First-principles data

We ran rVV10 on MgPbSe2 (C2/m) and found that its calculated band gap is 0.96 eV. We ran DFT-r2SCAN on the Rh5W (10-10) surface (P-62m, #189) (t_film = 16.3 Å) and found that its surface energy is 2.82 J/m^2. We ran DFT-r2SCAN on the CN2Ti3 (001) surface (Cmcm, #63) (t_film = 8.5 Å) and found that its nearest-neighbor distance averaged over all atoms is 2.050 angstrom, its film thickness (nucleus to nucleus) is 6.536 angstrom and its shortest nearest-neighbor distance is 1.960 angstrom. When an antimony-on-selenium substitution (SbSe) (site 2 of 2) in Cd3S2Se (R3, #146) (substituted fraction x = 1/4) is calculated with PBE0 (remark: doubtful: a hybrid seldom loses a moment, so this one has probably kept a false state from its start), the calculated widest band gap in the vicinity of the Fermi level is 0.931 eV, the calculated energy gap between occupied and unoccupied states is 0.000 eV, the net spin magnetization integrated over the cell is 0.000 μB and the maximum local spin moment is 0.000 μB. We ran DFT-PBEsol on Al2B3In3P8 (P222, #16) and found that its cell volume per atom is 18.3 A^3/atom. When a neutral tellurium vacancy (VTe) in a sheet of STeW (48-atom host supercell) is calculated with HISS, the calculated widest band gap in the vicinity of the Fermi level is 1.528 eV and the calculated energy gap between occupied and unoccupied states is 1.528 eV. When the (111) surface of DyAl3 (Pm-3m) (4.9 Å film) is calculated with SevenNet-l3i5 (machine-learned potential), the surface energy is 1.02 J/m^2. When a neutral F vacancy in NaMgSO4F (C2/c) (32-atom cell, from the pure elements) is calculated with DFT-r2SCAN, the formation energy E_f is 7.17 eV. We ran DFT-PBEsol on the CoMgO6Y2 (11-20) surface (R-3, #148) (t_film = 10.8 Å) and found that its magnetic moment is 0.20 μ_B/atom. We ran r²SCAN+rVV10 on a neutral rhodium vacancy (VRh) in BNi2RhSc (P4/mmm, #123) (30-atom host supercell) and found that its density of states within about 0.4 eV of the Fermi energy is 0.441 states/eV per atom. We ran DFT-r2SCAN on a gold-on-platinum substitution (AuPt) (6-fold site) in AuBe5-type Pt5U (doped with 20% gold) (remark: doubtful: the cell isn't fully relaxed) and found that its density of states within about 0.4 eV of the Fermi energy is 1.493 states/eV per atom, its near-EF spin polarization is 79.18 %, its net spin magnetization integrated over the cell is 1.32 μB and its maximum local spin moment is 1.775 μB. When Cd2SSe (P-4m2) is calculated with RS-DDH, the calculated widest band gap in the vicinity of the Fermi level is 1.844 eV and the calculated energy gap between occupied and unoccupied states is 1.844 eV. When a germanium-on-nitrogen substitution (GeN) (site 5 of 6) in barium azide (P21/m, #11) (substituted fraction x = 1/48) is calculated with AM05 (remark: doubtful: it includes the strain energy of another functional's geometry), the substitutional energy is 4.33 eV. When a tin-on-antimony substitution (SnSb) (site 2 of 5) in Ga4In2PSb5 (P3m1, #156) (doped with 5% tin) is calculated with DFT-HSE06 (remark: doubtful), the net spin magnetization integrated over the cell is 0.500 μB and the maximum local spin moment is 0.051 μB. When the CdGaNO (100) surface (Pca21, #29) (t_film = 11.6 Å) is calculated with DFT (LDA), the IP is 5.73 eV. When Cd substituting for Cu in KCuS (Pnma) (1 in 8) is calculated with DFT-HSE06, the substitutional energy is 1.59 eV. When the (100) surface of TiIr2Ga (I4/mmm) (6.1 Å film) is calculated with DFT-HSE06, the workfunction is 4.56 eV. When an yttrium-on-zirconium substitution (YZr) (next to 4 Al, 4 Pd and 4 Zr) in AlPd2Zr3 (P4/mmm, #123) (substituted fraction x = 1/12) is calculated with DFT-PBEsol, the substitutional energy is 0.29 eV. We ran r²SCAN+SOC on the (100) surface of RuAl8 (I4/mmm) (12.6 Å film) and found that its workfunction is 3.95 eV. We ran DFT-r2SCAN on the (001) surface of WRh3 (Pmmn) (14.2 Å film) and found that its nearest-neighbor distance averaged over all atoms is 2.649 angstrom, its film thickness (nucleus to nucleus) is 12.51 angstrom and its shortest nearest-neighbor distance is 2.621 angstrom. When the palladium trifluoride (10-10) surface (P321, #150) (t_film = 10.9 Å) is calculated with DFT-r2SCAN, the workfunction is 8.18 eV. When a cobalt-on-iron substitution (CoFe) in full-Heusler Fe2MnSi (substituted fraction x = 1/16) is calculated with DFT-HSE06 (remark: doubtful: the run may have ended in a false, metastable or unconverged electronic or spin state), the density of states within about 0.4 eV of the Fermi energy is 0.365 states/eV per atom, the near-EF spin polarization is -16.38 %, the net spin magnetization integrated over the cell is 58.67 μB and the maximum local spin moment is 3.146 μB. We ran GAM on a nitrogen-on-sulfur substitution (NS) (4-fold site) in Pd3S8 (R-3, #148) (substituted fraction x = 1/24) and found that its density of states within about 0.4 eV of the Fermi energy is 0.428 states/eV per atom. When a neutral indium vacancy (VIn) in AgInPt6 (P4/mmm, #123) (32-atom cell, μi = μi(pure element)) is calculated with PET-MAD-S 1.6 (machine-learned potential), the formation energy E_f is 2.76 eV.